First-principles data

orthorhombic WTiGe2Si2 [F222] / PBEsol+DMFT / largest screened d-shell local moment in the paramagnetic phase 0.090 Bohr magnetons / largest instantaneous d-electron local moment 1.633 Bohr magnetons / ratio of the quasiparticle effective mass to the band mass 1.064
orthorhombic ordered SnSe0.25Te0.75 [Cmmm], Br_{Se}, on 1 of 4 sublattice sites / DFT (LDA) / computed E_LUMO − E_HOMO 0.000 eV
trigonal In2Pd4Ti3 [P-3m1], (0001) surface, 8.5 Å thick film / PBEsol+DMFT / largest screened d-shell local moment in the paramagnetic phase 0.467 Bohr magnetons / largest instantaneous d-electron local moment 1.713 Bohr magnetons / ratio of the quasiparticle effective mass to the band mass 1.348
hexagonal VTa3N4 [P-6m2] / PBEsol+DMFT / largest screened d-shell local moment in the paramagnetic phase 0.017 Bohr magnetons / largest instantaneous d-electron local moment 1.684 Bohr magnetons
Ca3MoO6 [R-3], Ta substituting for Mo (site 2 of 2), 1 in 4 / DSH / computed widest gap in the density of states around E_F 3.596 eV / computed E_LUMO − E_HOMO 1.603 eV / net magnetic moment of the simulation cell (spin only) 1 Bohr magnetons / largest atomic spin magnetic moment 0.194 Bohr magnetons
orthorhombic Cu2Ag3Au2 [Cmmm], (110) surface, 12.0 Å thick film / SOGGA / electronic DOS in a window of about ±0.2 eV centered on the Fermi energy 0.292 states/eV per atom
monoclinic zirconium oxide, Cd_{Zr}, on 1 of 8 sublattice sites / DFT (LDA) (remark: doubtful: it includes the strain energy of another functional's geometry) / substitution energy 11.59 eV
rhombohedral Hf3S2SeTe3 [R3], freestanding sheet, 4-layer / HSE06+D3(BJ) (remark: doubtful: this k-mesh is coarse for a metal) / electron affinity χ 4.77 eV